{"formula": "PbPdTm", "sg": "P-62m, hexagonal", "xc": "PBE", "average volume per atom [Å^3/atom]": 23}
{"formula": "BiYCl6", "sg": "P-3, trigonal", "xc": "r2SCAN+rVV10", "total magnetic moment per atom [μB/atom]": 0.0}